Calculated properties

| formula | system | theory | remark | nuclear quadrupole coupling constant C_Q of ¹⁷O [MHz] |
|---|---|---|---|---|
| amorphous oxide with a metal composition of In:Ga:Zn = 2:1:2 | O atom (bonded to 1 In, 1 Ga and 2 Zn; 2.92 Å from the defect) at an O vacancy holding one H (charge -1; as H on metal; the missing O was bonded to 3 In and 1 Zn; nearest metals In at 1.8 Å, In at 2.2 Å, Zn at 2.2 Å, In at 2.3 Å and Zn at 3.7 Å) | LAK on r2SCAN geometries | such values missed their lab check; a learned potential made the glass; it may ionize in a larger cell; metals trap two of the electrons, and in HSE06 such forms are almost never as stable as charge +1 | -2.77 |